Relaxed structures from a DFT study of N on Si's site next to Se on Si's site in Si (Fd-3m)

They can include metastable forms and reference structures, such as a clean host or a free molecule. Learned potentials proposed many of the starting structures, and made any amorphous part.

A periodic cell (NSeSi214, net moment 1 μB), relaxed in HSE06:
216
Lattice="16.3327 0 0 0 0 16.3327 0 -16.3327 0" pbc="T T T"
Si 0.681 -15.656 0.685
Si 6.112 -15.662 0.681
Si 11.56 -15.653 0.701
Si 3.397 -12.942 0.679
Si 8.842 -12.932 0.685
Si 14.292 -12.92 0.701
Si 0.687 -10.198 0.69
Si 6.125 -10.213 0.675
Si 11.571 -10.203 0.685
Si 3.407 -7.492 0.659
Si 8.852 -7.485 0.675
Si 14.301 -7.473 0.681
Si 0.685 -4.763 0.672
Si 6.131 -4.767 0.659
Si 11.581 -4.758 0.679
Si 3.402 -2.046 0.672
Si 8.837 -2.047 0.69
Si 14.295 -2.042 0.685
Si 4.752 -14.302 2.05
Si 7.482 -11.572 2.045
Si 4.763 -8.855 2.033
Si 10.211 -8.843 2.045
Si 15.656 -8.839 2.049
Si 2.048 -6.136 2.022
Si 7.495 -6.124 2.033
Si 12.941 -6.113 2.049
Si 4.775 -3.409 2.022
Si 15.661 -3.404 2.041
Si 2.043 -0.69 2.041
Si 7.478 -0.684 2.049
Si 10.2 -14.29 2.057
Si 15.654 -14.296 2.051
Si 2.034 -11.597 2.056
Si 12.929 -11.561 2.057
Si 10.236 -3.395 2.056
Si 12.935 -0.682 2.051
Si 3.395 -15.668 3.417
Si 8.846 -15.662 3.415
Si 14.296 -15.657 3.409
Si 0.686 -12.978 3.446
Si 6.124 -12.943 3.404
Si 11.57 -12.931 3.415
Si 3.406 -10.23 3.396
Si 8.852 -10.213 3.403
Si 14.301 -10.207 3.415
Si 0.693 -7.483 3.405
Si 6.137 -7.498 3.39
Si 11.582 -7.485 3.404
Si 3.425 -4.786 3.37
Si 8.869 -4.767 3.396
Si 14.307 -4.756 3.417
Si 0.692 -2.053 3.408
Si 6.122 -2.054 3.405
Si 11.617 -2.047 3.446
Si 4.779 -6.14 4.748
Si 2.074 -3.435 4.732
Si 2.026 -14.377 4.841
Si 7.478 -14.302 4.775
Si 12.937 -14.298 4.771
Si 4.758 -11.594 4.77
Si 10.209 -11.57 4.774
Si 15.656 -11.584 4.774
Si 2.048 -8.866 4.752
Si 7.494 -8.855 4.764
Si 12.941 -8.839 4.775
Si 10.233 -6.119 4.769
Si 15.667 -6.119 4.769
Si 7.505 -3.408 4.752
Si 13.016 -3.387 4.841
Si 4.758 -0.696 4.769
Si 10.224 -0.685 4.774
Si 15.658 -0.686 4.767
Si 6.11 -15.668 6.133
Si 11.592 -15.662 6.142
Si 3.392 -12.964 6.136
Si 14.301 -12.953 6.141
Si 8.848 -12.942 6.13
Si 0.685 -10.216 6.125
Si 6.131 -10.23 6.121
Si 11.581 -10.209 6.13
Si 3.425 -7.518 6.102
Si 8.869 -7.492 6.121
Si 14.307 -7.471 6.133
Si 0.726 -4.774 6.115
Si 6.157 -4.786 6.102
Si 11.602 -4.753 6.136
Si 3.413 -2.087 6.115
Si 8.855 -2.046 6.125
Si 0.684 -15.803 6.242
Si 14.442 -2.046 6.242
Si 4.686 -14.377 7.502
Si 10.215 -14.3 7.492
Si 15.668 -14.325 7.506
Si 2.041 -11.581 7.487
Si 7.471 -11.597 7.493
Si 12.939 -11.576 7.492
Si 4.775 -8.866 7.48
Si 10.236 -8.832 7.493
Si 15.661 -8.847 7.485
Si 2.074 -6.157 7.453
Si 7.505 -6.136 7.48
Si 13.016 -6.047 7.501
Si 4.796 -3.435 7.453
Si 10.22 -3.402 7.486
Si 7.486 -0.69 7.485
Si 12.964 -0.697 7.506
Si 16.021 -3.277 7.612
Si 1.915 -1.05 7.612
N 1.069 -2.43 8.458
Si 3.285 -15.803 8.843
Si 8.842 -15.656 8.846
Si 6.082 -12.978 8.842
Si 11.545 -12.906 8.849
Si 3.402 -10.216 8.843
Si 8.837 -10.198 8.841
Si 14.295 -10.203 8.846
Si 0.692 -7.481 8.835
Si 6.122 -7.483 8.834
Si 11.617 -7.443 8.841
Si 3.413 -4.774 8.801
Si 8.855 -4.763 8.843
Si 14.442 -4.647 8.843
Si 6.12 -2.053 8.835
Si 14.188 -15.549 8.852
Si 0.676 -12.937 8.851
Si 11.575 -2.038 8.851
Si 1.916 -3.277 9.839
Si 2.021 -14.325 10.192
Si 7.476 -14.296 10.206
Si 4.753 -11.584 10.204
Si 15.651 -11.565 10.209
Si 10.189 -11.55 10.215
Si 2.043 -8.847 10.199
Si 7.478 -8.839 10.204
Si 12.935 -8.838 10.206
Si 4.758 -6.119 10.193
Si 10.224 -6.114 10.204
Si 15.658 -6.121 10.202
Si 7.486 -3.404 10.199
Si 12.964 -3.383 10.192
Si 4.76 -0.686 10.202
Si 10.204 -0.679 10.209
Si 12.874 -14.236 10.257
Se 15.566 -0.594 10.294
Si 0.685 -4.647 11.418
Si 3.286 -2.046 11.418
Si 6.119 -15.657 11.564
Si 11.532 -15.633 11.587
Si 3.386 -12.953 11.559
Si 8.826 -12.92 11.568
Si 14.272 -12.893 11.588
Si 0.681 -10.203 11.565
Si 6.112 -10.207 11.559
Si 11.559 -10.187 11.568
Si 3.395 -7.471 11.553
Si 8.846 -7.473 11.559
Si 14.296 -7.48 11.564
Si 6.11 -4.756 11.553
Si 11.592 -4.747 11.559
Si 8.842 -2.042 11.565
Si 0.676 -15.549 11.672
Si 14.189 -2.037 11.671
Si 2.026 -6.048 12.844
Si 4.686 -3.387 12.844
Si 4.756 -14.298 12.923
Si 10.178 -14.274 12.946
Si 2.035 -11.576 12.921
Si 7.47 -11.561 12.931
Si 12.914 -11.539 12.946
Si 4.752 -8.839 12.919
Si 10.2 -8.831 12.931
Si 15.654 -8.838 12.925
Si 7.478 -6.113 12.919
Si 12.937 -6.117 12.923
Si 10.215 -3.396 12.92
Si 15.668 -3.383 12.896
Si 2.021 -0.697 12.896
Si 7.477 -0.682 12.925
Si 15.603 -14.236 12.986
Si 12.875 -0.631 12.985
Si 0.686 -7.443 14.244
Si 6.082 -2.047 14.243
Si 3.386 -15.662 14.268
Si 8.826 -15.653 14.3
Si 14.273 -15.633 14.328
Si 0.679 -12.906 14.315
Si 6.112 -12.931 14.29
Si 11.56 -12.921 14.3
Si 3.397 -10.209 14.279
Si 8.842 -10.203 14.289
Si 14.292 -10.187 14.301
Si 6.124 -7.485 14.278
Si 11.57 -7.473 14.29
Si 3.392 -4.753 14.258
Si 8.848 -4.758 14.279
Si 14.301 -4.747 14.268
Si 0.677 -2.038 14.285
Si 11.546 -2.04 14.314
Si 2.035 -14.3 15.645
Si 2.034 -8.832 15.624
Si 7.482 -8.843 15.649
Si 4.758 -6.119 15.627
Si 15.656 -6.114 15.636
Si 2.041 -3.402 15.64
Si 7.471 -3.395 15.624
Si 12.94 -3.396 15.645
Si 4.753 -0.685 15.636
Si 7.47 -14.29 15.66
Si 12.914 -14.274 15.682
Si 4.753 -11.57 15.651
Si 10.2 -11.561 15.66
Si 15.645 -11.55 15.671
Si 12.929 -8.831 15.66
Si 10.209 -6.114 15.651
Si 10.189 -0.674 15.671
Si 15.651 -0.679 15.656

A periodic cell (NSeSi214, charge +1), relaxed in HSE06:
216
Lattice="16.3327 0 0 0 0 16.3327 0 -16.3327 0" pbc="T T T"
Si 11.583 -15.657 0.662
Si 0.684 -15.649 0.69
Si 6.144 -15.643 0.7
Si 3.424 -12.909 0.716
Si 8.864 -12.927 0.69
Si 14.298 -12.938 0.676
Si 0.69 -10.189 0.7
Si 6.135 -10.198 0.691
Si 11.579 -10.208 0.681
Si 3.405 -7.469 0.69
Si 8.851 -7.482 0.678
Si 14.298 -7.471 0.651
Si 6.125 -4.753 0.681
Si 11.573 -4.759 0.656
Si 0.676 -4.75 0.662
Si 3.395 -2.035 0.676
Si 8.862 -2.035 0.651
Si 14.291 -2.042 0.669
Si 10.223 -14.3 2.042
Si 15.651 -14.293 2.048
Si 7.492 -11.57 2.048
Si 12.934 -11.58 2.041
Si 10.208 -8.852 2.037
Si 4.763 -8.841 2.048
Si 2.033 -6.109 2.042
Si 7.481 -6.125 2.037
Si 12.925 -6.132 2.019
Si 4.753 -3.398 2.041
Si 10.201 -3.407 2.019
Si 15.648 -3.402 2.033
Si 2.039 -0.682 2.048
Si 12.93 -0.685 2.033
Si 4.776 -14.291 2.064
Si 2.042 -11.557 2.064
Si 15.646 -8.838 2.05
Si 7.494 -0.687 2.05
Si 3.399 -15.654 3.412
Si 8.854 -15.656 3.409
Si 14.289 -15.661 3.402
Si 0.679 -12.934 3.412
Si 6.135 -12.927 3.42
Si 11.581 -12.94 3.411
Si 3.405 -10.198 3.42
Si 8.851 -10.21 3.407
Si 14.298 -10.237 3.418
Si 0.677 -7.479 3.409
Si 6.122 -7.482 3.407
Si 11.569 -7.495 3.394
Si 3.393 -4.752 3.411
Si 8.838 -4.763 3.394
Si 14.284 -4.777 3.381
Si 0.672 -2.044 3.402
Si 6.096 -2.035 3.418
Si 11.556 -2.049 3.381
Si 12.904 -3.428 4.727
Si 2.037 -14.295 4.768
Si 7.486 -14.3 4.779
Si 12.937 -14.308 4.778
Si 4.765 -11.568 4.776
Si 10.209 -11.581 4.764
Si 15.647 -11.618 4.809
Si 7.481 -8.852 4.764
Si 12.925 -8.869 4.756
Si 2.033 -8.846 4.779
Si 4.751 -6.124 4.764
Si 10.195 -6.138 4.75
Si 15.638 -6.124 4.764
Si 2.025 -3.396 4.778
Si 7.464 -3.407 4.756
Si 4.714 -0.686 4.809
Si 10.208 -0.695 4.764
Si 15.639 -0.694 4.765
Si 0.673 -15.66 6.121
Si 6.106 -15.657 6.139
Si 11.571 -15.668 6.127
Si 3.397 -12.936 6.129
Si 8.856 -12.94 6.137
Si 0.676 -10.227 6.139
Si 6.125 -10.208 6.135
Si 11.573 -10.232 6.129
Si 3.393 -7.477 6.137
Si 8.838 -7.495 6.125
Si 14.284 -7.507 6.112
Si 0.665 -4.761 6.127
Si 6.101 -4.759 6.129
Si 11.552 -4.781 6.108
Si 14.256 -2.077 6.086
Si 8.826 -2.049 6.112
Si 14.303 -13.016 6.203
Si 3.317 -2.03 6.203
Si 4.739 -14.296 7.504
Si 10.223 -14.308 7.493
Si 2.037 -11.594 7.504
Si 7.485 -11.58 7.49
Si 12.94 -11.6 7.496
Si 10.201 -8.869 7.481
Si 15.648 -8.855 7.486
Si 4.753 -8.848 7.49
Si 12.904 -6.161 7.46
Si 2.025 -6.11 7.493
Si 7.464 -6.132 7.481
Si 4.733 -3.393 7.496
Si 10.172 -3.428 7.46
Si 15.598 -3.42 7.468
Si 7.478 -0.685 7.486
Si 12.912 -0.735 7.468
Si 15.65 -14.446 7.599
Si 1.887 -0.682 7.599
Si 8.847 -15.661 8.844
Si 14.291 -10.219 8.846
Si 0.672 -7.486 8.844
Si 11.556 -7.507 8.84
Si 8.826 -4.777 8.84
Si 14.256 -4.803 8.811
Si 11.53 -2.077 8.811
Si 6.114 -2.042 8.846
Si 3.367 -15.672 8.872
Si 0.661 -12.966 8.872
Si 11.648 -13.016 8.859
Si 6.12 -12.938 8.854
Si 3.395 -10.213 8.854
Si 8.862 -10.237 8.853
Si 6.096 -7.471 8.853
Si 3.317 -4.685 8.859
Si 14.408 -16.031 8.963
Si 0.302 -1.925 8.963
N 15.259 -1.074 9.814
Si 13.043 -14.446 10.206
Si 7.492 -14.293 10.207
Si 2.141 -14.192 10.238
Si 10.254 -11.618 10.203
Si 15.659 -11.569 10.214
Si 4.79 -11.543 10.209
Si 12.93 -8.855 10.204
Si 2.039 -8.84 10.207
Si 7.494 -8.838 10.202
Si 4.714 -6.079 10.203
Si 10.208 -6.124 10.193
Si 15.639 -6.123 10.194
Si 7.478 -3.402 10.204
Si 12.913 -3.42 10.154
Si 1.887 -3.289 10.206
Si 4.764 -0.674 10.214
Si 10.21 -0.694 10.194
Si 14.408 -1.925 11.19
Si 14.316 -12.966 11.549
Si 3.367 -2.016 11.549
Si 11.566 -15.66 11.561
Se 0.752 -15.58 11.641
Si 6.134 -15.649 11.572
Si 3.464 -12.869 11.63
Si 8.857 -12.934 11.567
Si 0.684 -10.198 11.572
Si 6.144 -10.189 11.578
Si 11.583 -10.227 11.564
Si 3.399 -7.476 11.567
Si 8.854 -7.479 11.565
Si 14.289 -7.486 11.56
Si 0.673 -4.767 11.561
Si 11.572 -4.761 11.553
Si 6.106 -4.75 11.564
Si 8.847 -2.044 11.56
Si 15.65 -3.289 12.775
Si 13.043 -0.682 12.775
Si 10.213 -14.295 12.926
Si 7.509 -11.557 12.93
Si 12.948 -11.594 12.925
Si 4.776 -8.824 12.93
Si 10.223 -8.846 12.921
Si 15.651 -8.84 12.928
Si 2.037 -6.12 12.926
Si 7.486 -6.109 12.921
Si 12.937 -6.11 12.913
Si 4.739 -3.385 12.925
Si 10.223 -3.396 12.913
Si 7.492 -0.682 12.928
Si 4.813 -14.27 12.951
Si 15.682 -14.192 13.029
Si 2.063 -11.52 12.951
Si 2.141 -0.65 13.029
Si 14.303 -4.685 14.205
Si 11.648 -2.03 14.205
Si 8.857 -15.654 14.287
Si 14.316 -15.672 14.255
Si 6.16 -12.909 14.312
Si 11.573 -12.936 14.285
Si 3.424 -10.172 14.312
Si 8.864 -10.198 14.294
Si 14.298 -10.213 14.283
Si 0.679 -7.476 14.287
Si 6.135 -7.469 14.294
Si 11.581 -7.477 14.281
Si 3.397 -4.759 14.285
Si 8.856 -4.752 14.281
Si 0.661 -2.016 14.255
Si 6.12 -2.035 14.283
Si 3.464 -15.591 14.352
Si 0.742 -12.869 14.352
Si 12.948 -14.296 15.627
Si 12.934 -8.848 15.641
Si 10.209 -6.124 15.64
Si 15.647 -6.079 15.603
Si 2.037 -3.385 15.627
Si 7.485 -3.398 15.641
Si 12.94 -3.393 15.621
Si 10.254 -0.686 15.603
Si 2.063 -14.27 15.701
Si 7.509 -14.291 15.664
Si 4.776 -11.557 15.664
Si 10.22 -11.568 15.653
Si 15.653 -11.543 15.678
Si 2.042 -8.824 15.664
Si 7.492 -8.841 15.651
Si 4.765 -6.113 15.653
Si 4.79 -0.679 15.678
Si 15.659 -0.674 15.652

A periodic cell (NSeSi214, charge +1), relaxed in HSE06:
216
Lattice="16.3327 0 0 0 0 16.3327 0 -16.3327 0" pbc="T T T"
Si 0.682 -15.654 0.687
Si 6.109 -15.66 0.681
Si 11.557 -15.651 0.703
Si 3.398 -12.94 0.679
Si 8.841 -12.93 0.686
Si 14.291 -12.917 0.703
Si 0.686 -10.199 0.689
Si 6.125 -10.212 0.676
Si 11.57 -10.201 0.686
Si 3.407 -7.492 0.658
Si 8.851 -7.485 0.676
Si 14.3 -7.47 0.681
Si 0.684 -4.763 0.672
Si 6.132 -4.768 0.658
Si 11.58 -4.759 0.679
Si 3.402 -2.045 0.672
Si 8.838 -2.047 0.689
Si 14.293 -2.042 0.687
Si 7.482 -11.571 2.045
Si 4.763 -8.855 2.033
Si 10.21 -8.842 2.045
Si 15.656 -8.839 2.048
Si 2.049 -6.137 2.02
Si 7.494 -6.124 2.033
Si 12.94 -6.112 2.05
Si 4.776 -3.409 2.02
Si 15.661 -3.404 2.041
Si 2.044 -0.689 2.041
Si 7.479 -0.684 2.048
Si 4.751 -14.3 2.05
Si 10.198 -14.288 2.059
Si 15.654 -14.294 2.051
Si 2.035 -11.598 2.056
Si 12.927 -11.558 2.059
Si 10.237 -3.396 2.056
Si 12.934 -0.682 2.051
Si 3.396 -15.669 3.417
Si 8.846 -15.66 3.418
Si 14.295 -15.656 3.407
Si 0.686 -12.979 3.448
Si 6.124 -12.942 3.403
Si 11.568 -12.929 3.415
Si 3.407 -10.23 3.395
Si 8.851 -10.212 3.402
Si 14.3 -10.207 3.418
Si 0.695 -7.485 3.403
Si 6.138 -7.498 3.389
Si 11.581 -7.485 3.403
Si 3.428 -4.789 3.366
Si 8.869 -4.768 3.395
Si 14.308 -4.756 3.417
Si 0.694 -2.055 3.404
Si 6.124 -2.055 3.403
Si 11.618 -2.046 3.448
Si 4.781 -6.141 4.746
Si 2.077 -3.438 4.725
Si 2.029 -14.376 4.842
Si 7.477 -14.3 4.776
Si 12.935 -14.296 4.768
Si 4.759 -11.593 4.768
Si 10.208 -11.568 4.774
Si 15.657 -11.587 4.778
Si 2.049 -8.867 4.751
Si 7.494 -8.855 4.764
Si 12.94 -8.838 4.776
Si 10.232 -6.12 4.768
Si 15.667 -6.122 4.766
Si 7.507 -3.409 4.751
Si 13.015 -3.39 4.842
Si 4.761 -0.696 4.766
Si 10.226 -0.685 4.778
Si 15.659 -0.687 4.76
Si 6.11 -15.669 6.131
Si 11.594 -15.656 6.142
Si 3.393 -12.96 6.134
Si 14.296 -12.954 6.142
Si 8.848 -12.94 6.129
Si 0.684 -10.215 6.125
Si 6.132 -10.23 6.12
Si 11.58 -10.208 6.129
Si 3.428 -7.521 6.099
Si 8.869 -7.492 6.12
Si 14.308 -7.471 6.131
Si 0.734 -4.781 6.107
Si 6.161 -4.789 6.099
Si 11.6 -4.753 6.134
Si 3.42 -2.095 6.107
Si 8.855 -2.045 6.125
Si 0.682 -15.806 6.238
Si 14.446 -2.043 6.238
Si 4.685 -14.376 7.498
Si 10.213 -14.298 7.493
Si 15.672 -14.326 7.511
Si 2.042 -11.579 7.485
Si 7.471 -11.598 7.492
Si 12.938 -11.573 7.493
Si 4.776 -8.867 7.479
Si 10.237 -8.831 7.492
Si 15.661 -8.846 7.483
Si 2.077 -6.163 7.45
Si 7.507 -6.137 7.479
Si 13.015 -6.045 7.498
Si 4.802 -3.437 7.45
Si 10.219 -3.402 7.485
Si 7.486 -0.689 7.483
Si 12.966 -0.7 7.511
Si 16.03 -3.285 7.602
Si 1.925 -1.058 7.602
N 1.074 -2.435 8.453
Si 3.289 -15.806 8.845
Si 8.84 -15.654 8.845
Si 6.079 -12.979 8.841
Si 11.543 -12.904 8.848
Si 3.402 -10.215 8.843
Si 8.838 -10.199 8.841
Si 14.293 -10.201 8.845
Si 0.694 -7.484 8.833
Si 6.124 -7.485 8.832
Si 11.618 -7.44 8.841
Si 3.42 -4.781 8.792
Si 8.855 -4.763 8.843
Si 14.446 -4.65 8.845
Si 6.123 -2.055 8.833
Si 14.192 -15.552 8.877
Si 0.674 -12.929 8.853
Si 11.568 -2.034 8.853
Si 1.925 -3.285 9.829
Si 2.016 -14.326 10.188
Si 7.476 -14.294 10.206
Si 4.749 -11.587 10.203
Si 15.649 -11.559 10.211
Si 10.188 -11.549 10.217
Si 2.044 -8.846 10.199
Si 7.479 -8.84 10.204
Si 12.934 -8.836 10.206
Si 4.761 -6.122 10.192
Si 10.227 -6.11 10.203
Si 15.659 -6.127 10.2
Si 7.486 -3.404 10.199
Si 12.966 -3.377 10.188
Si 4.767 -0.687 10.2
Si 10.198 -0.677 10.211
Si 12.869 -14.229 10.269
Se 15.58 -0.608 10.279
Si 0.682 -4.65 11.414
Si 3.289 -2.043 11.414
Si 6.12 -15.656 11.565
Si 11.52 -15.63 11.59
Si 3.385 -12.954 11.564
Si 8.824 -12.917 11.569
Si 14.27 -12.88 11.59
Si 0.682 -10.201 11.567
Si 6.109 -10.207 11.56
Si 11.557 -10.185 11.569
Si 3.396 -7.471 11.552
Si 8.846 -7.47 11.56
Si 14.295 -7.48 11.565
Si 6.11 -4.756 11.552
Si 11.594 -4.745 11.564
Si 8.84 -2.042 11.567
Si 0.65 -15.553 11.668
Si 14.192 -2.011 11.668
Si 2.029 -6.046 12.844
Si 4.685 -3.39 12.844
Si 4.759 -14.296 12.924
Si 2.034 -11.573 12.922
Si 7.468 -11.558 12.932
Si 4.751 -8.838 12.92
Si 10.198 -8.829 12.933
Si 15.654 -8.837 12.926
Si 7.477 -6.112 12.92
Si 12.935 -6.12 12.924
Si 10.213 -3.395 12.922
Si 15.672 -3.377 12.894
Si 2.016 -0.7 12.894
Si 7.476 -0.682 12.926
Si 10.172 -14.269 12.951
Si 15.591 -14.229 12.991
Si 12.909 -11.533 12.951
Si 12.869 -0.619 12.991
Si 0.686 -7.44 14.242
Si 6.079 -2.046 14.241
Si 3.385 -15.656 14.266
Si 8.824 -15.651 14.303
Si 14.27 -15.63 14.34
Si 0.679 -12.904 14.317
Si 6.112 -12.929 14.292
Si 11.557 -12.917 14.303
Si 3.398 -10.208 14.28
Si 8.841 -10.201 14.29
Si 14.291 -10.185 14.303
Si 6.124 -7.485 14.278
Si 11.568 -7.473 14.292
Si 3.393 -4.753 14.26
Si 8.848 -4.759 14.28
Si 14.296 -4.745 14.266
Si 0.674 -2.034 14.291
Si 11.543 -2.04 14.317
Si 2.034 -14.298 15.647
Si 2.035 -8.831 15.623
Si 7.482 -8.842 15.65
Si 4.759 -6.12 15.628
Si 15.657 -6.11 15.633
Si 2.042 -3.403 15.641
Si 7.471 -3.396 15.623
Si 12.938 -3.395 15.647
Si 4.749 -0.685 15.633
Si 7.468 -14.288 15.662
Si 12.909 -14.269 15.688
Si 4.753 -11.568 15.652
Si 10.198 -11.558 15.662
Si 15.643 -11.549 15.671
Si 12.927 -8.829 15.662
Si 10.208 -6.114 15.652
Si 10.188 -0.671 15.671
Si 15.649 -0.677 15.662
